DFT results

Within r2SCAN with HSE06 band edges, the O self-interstitial (O_i) in Li2Mg2(SO4)3 in Pbcn, No. 60 (optimal growth conditions for forming the defect) is found to have a formation energy ΔEf with the Fermi level at the center of the bandgap of 3.60 eV.